ωB97M-V/SMD//B3LYP-D4 with no outer waters predicts that aqueous [FeCl2(OH)(H2O)2] (distorted trigonal bipyramidal, sextet) has a lowest Fe–Cl Wiberg bond index of 0.50, a max. WBI(Fe–Cl) of 0.51, a Wiberg index for the iron–hydroxide bond of 0.63, a lowest Fe–OH2 Wiberg bond index of 0.14 and a WBI_max(Fe–OH₂) of 0.21.